Simulation summary

PBEsol on HSE06 geometries run on InGaZnO4 [P2/m], Al on Ga's site next to N on O's site, Ga and Zn ordered in rows, charge +2, spin 1/2, on the O site with 2 Ga and 2 Zn at a mean 1.99 Å, about Cs symmetry, nucleus: Ga with 5 O at 1.87 to 2.17 Å, 4.23 Å from the atom with the most spin, mean of 2 alike finished: C_Q(⁶⁹Ga) = -9.36 MHz, site spin magnetisation (Voronoi-cell integration) = 0.000 electrons
rev-vdW-DF2 run on β-Si3N4(0001) with 6.0 NH2/nm² and 6.0 NH/nm², band of the rock of CH2 bonded to C and N (mixed with the rock of CH3 bonded to C; the higher in wavenumber of 2 such; one mode per cell) at the reacting site after the step N-H* + Hf(NEtMe)4 → N-Hf(NEtMe)3* + HNEtMe, cell area 1.5 nm² (remark: not checked against measurements; the product may have lower forms) finished: absolute IR intensity A per cell (E-field perpendicular to the surface) = 0.0 km/mol
r2SCAN + Boltzmann transport with electron-phonon scattering run on A7 P [R-3m] (remark: without dispersion, so weakly bound layers or chains may lie too far apart) finished: electron-phonon resistivity at 295 K along [100] = 38.9 μΩ cm, electrical resistivity due to phonon scattering at 295 K, current along c = 42.8 μΩ cm, phonon-limited electrical resistivity at 295 K from the direction-averaged conductivity = 40.2 μΩ cm, phonon-limited electron mean free path at 295 K, calculated as ρλ divided by the phonon-limited resistivity = 9.80 nm
GGA-PBEsol run on IrSi [Pnma], Ir randomly substituted for Si, c = 3.0/100 per lattice site, or 6% relative to Si sites only (remark: part may come from the host's own distortion; a cell changed shape, which a film might not allow) finished: rms displacement u_rms of atoms from their lattice sites = 0.14 angstrom, largest principal strain against the perfect crystal at equal volume (in any cell, uncertain by up to 2 points) = 4.8 %
a mean-field microkinetic model on rev-vdW-DF2 (worse than guessing on published processes) run on thermal ALD of Rh on Rh(111) from Rh(cod)Cp, then H2O2, doses: 10 Pa for 2 s then 100 Pa for 10 s, with 5 s purges, cod: 1,5-cyclooctadiene (remark: this model missed its lab check; the model has no sink for the precursor's carbon, so any that stays limits growth; no growth of Rh, with solid C favoured; that may be false, as this functional puts deposition too far uphill) finished: net growth per cycle (GPC) of Rh at 100 °C = 0.00 atoms/nm²
r2SCAN+rVV10//rev-vdW-DF2 run on elementary step Mo(NH3)(OH)* → Mo(NH3)* + OH* on the Mo/N termination of β-Mo2N(001) (remark: this method puts whole depositions too far uphill) finished: energy change of the surface reaction, each species adsorbed on its own = 0.53 eV
harmonic transition-state theory on optB88-vdW//rev-vdW-DF2 run on the reaction CH2OH* → HCHO* + H* on Sc/Si-terminated ScSi(010) (axes c < a < b) (remark: the same calculation in rev-vdW-DF2 missed its lab check on barriers) finished: log10 of the forward rate constant in s⁻¹ at 200 °C = 6.4, log10 of the forward rate constant in s⁻¹ at 300 °C = 7.5, log10 of the forward rate constant in s⁻¹ at 400 °C = 8.2, base-10 logarithm of the per-site reverse rate constant in s⁻¹ at 300 °C and unit coverages = -0.5
r2SCAN+rVV10//rev-vdW-DF2 run on dissociation of adsorbed CHCCHC into adsorbed CCHCC and H on Co(0001) (remark: not checked against measurements; its magnetic state may differ from rev-vdW-DF2's) finished: energy change of the surface reaction, each species adsorbed on its own = 0.25 eV